Simulation summary

DFT (PBEsol) predicts that ordered InP₀.₄Sb₀.₆ (R3m) (-0.75% isotropic strain within the (112̄0) plane) has a strain perpendicular to the (112̄0) plane of 0.588 %.
DFT (PBEsol) gives Ni6AuHg (P-6m2) (+2.25% biaxial strain in the (11-20) plane) a strain perpendicular to the (112̄0) plane of -2.033 %.
DFT (PBEsol) gives In₃GaAl₂Sb₆ (P3m1) (-1% isotropic strain within the (112̄0) plane) a strain perpendicular to the (112̄0) plane of 0.776 %.
DFT (PBE) predicts that InCrO₃ (R3c) (-2% isotropic strain within the (112̄0) plane) has a strain perpendicular to the (112̄0) plane of 1.701 %.
DFT (PBEsol) predicts that Al₂CS (P3m1) (-0.8% isotropic strain within the (112̄0) plane) has a strain perpendicular to the (112̄0) plane of 0.389 %.
DFT (PBE) predicts that AuCrTe₂ (P3̄m1) (+2% isotropic strain within the (112̄0) plane) has a strain perpendicular to the (112̄0) plane of -2.468 %.
r2SCAN meta-GGA predicts that PbGe (P6₃mc) (+1.5% isotropic strain within the (112̄0) plane) has a strain perpendicular to the (112̄0) plane of -0.916 %.
DFT (PBE) predicts that MnZn4S5 (P3m1) (-2.4% biaxial strain in the (11-20) plane) has a strain perpendicular to the (112̄0) plane of 2.277 %.